Simulation summary

1. SrSF in #12: WC harmonic mean of the directional hole effective masses 2.532 m0
2. HgAl2PbBr4 in C2/m: optB86b-vdW average DOS within approximately ±0.2 eV of the Fermi level 0.156 states/eV per atom
3. ordered Cd$_{0.875}$Zn$_{0.125}$Te in #156: HSE06 calculated bandgap energy 1.55 eV
4. TiGaSi in Cmcm, +1.2% biaxial strain in the (001) plane: SevenNet-0 (machine-learned potential) (remark: without LO-TO splitting) maximum zone-center phonon frequency (no LO-TO splitting) 324 1/cm
5. ZnIn$_2$SiN$_4$ in #6: PBEsol minimum optical phonon frequency ω$_{min}$ at the Γ point (imaginary modes negative) 82.28 1/cm
6. SnZnKRb in #11: CHGNet 0.3.0+D3(BJ) (machine-learned potential) (remark: doubtful: it relaxed to a cell whose proportions differ from the given one's by over 8%) V/N 35.0 Å³ per atom
7. GeSi8C in R3m, +1.5% biaxial strain in the (10-10) plane, other dimensions held: r2SCAN mean nearest-neighbour (NN) spacing 2.237 Å, min. Si–1NN distance 1.926 Å, first-shell Si bond distance (max.) 2.426 Å
8. NbAg2Cu in P4/mmm, on the lattice of NbRu2Cu: HISS calculated bandgap energy 0.00 eV
9. HfZrS3Te in Cm: rVV10 bulk elastic modulus 32 GPa
10. ordered Zr$_{0.5}$Ti$_{0.5}$Te$_2$ in #10: LDA minimum optical phonon frequency ω$_{min}$ at the Γ point (imaginary modes negative) 82.04 1/cm
11. LaFeMnSi2 in I-4m2: SCAN average DOS within approximately ±0.2 eV of the Fermi level 0.595 states/eV per atom, spin polarization near the Fermi level -16.16 %, largest local spin magnetic moment μ$_{spin}$ 3.304 Bohr magnetons
12. PbHfO$_4$ in #47: r2SCAN density 9.374 g cm⁻³, mean nearest-neighbour (NN) spacing 2.106 Å, a-axis lattice constant 3.292 Å, cell parameter along the b axis 6.948 Å, lattice parameter c 6.965 Å, average nearest-neighbor distance at the 6-coordinate Pb site 2.149 Å